hydroxylated (101) surface of α-cristobalite SiO2, 4.9 OH nm⁻², all single silanols, reaction O-H* + AlMe3 → O-AlMe2* + CH4 (first ligand exchange), slab model with a 1.63 nm² lateral cell | r2SCAN+rVV10 (remark: not checked against measurements) | adsorption energy prior to reaction, negative for binding -1.11 eV | E_rxn (separated products vs. separated reactants) -2.47 eV | energy of the separated products relative to the separated reactants, at the best site found -2.74 eV | reaction energy ΔE, separated reactants → adsorbed products (before desorption) -2.63 eV | energy of desorption of the gaseous product 0.16 eV
a 3-layer stack of MoSi2N4 in AbBcBbA CaAbAaC AcCbCcA stacking, sites lettered from the bottom, anions in capitals | HSE06-D3(BJ) on r2SCAN+rVV10 geometries (remark: not checked against measurements) | dipole potential step (upper vacuum relative to lower vacuum) -125.8 mV | out-of-plane dipole moment per unit area P_2D (positive upward) -1.114 pC/m
molecule of O2 occupying an interstice in an amorphous oxide of In and Zn in the atomic ratio 1:1, vs. gas-phase O2, Fermi level set to the CB edge, site by a void, relaxed structure for q = 0: triplet O2, zero metal coordination on each O | r²SCAN (remark: a learned potential made the glass; not checked against measurements, and a related check on crystals missed; without dispersion; one site in one model; in a larger cell the conduction band may take its electrons) | E_form, charge state -2 0.33 eV
B-substituted anatase TiO2 with 2 B on the Ti sublattice and 1 vacancy on the O sublattice per 16 f.u., space group P-1, lowest-energy configuration sampled, fully relaxed at zero pressure, a ≤ b in the parent anatase frame | GGA-PBEsol (remark: the same calculation in PBEsol on the r2SCAN+rVV10 structure missed its lab check) | optical relative permittivity parallel to a 5.99 | relative permittivity at optical frequencies for E ∥ b 5.67 | c-axis electronic dielectric constant 5.53